| formula | system | theory | remark | energy of mixing from AgBiCl4 and NaBiCl4 as such sheets [meV/atom] |
|---|---|---|---|---|
| sodium silver bismuth chloride (NaAgBi₂Cl₈) | freestanding sheet | revPBE | doubtful: it includes the strain energy of another functional's geometry | -1.066 |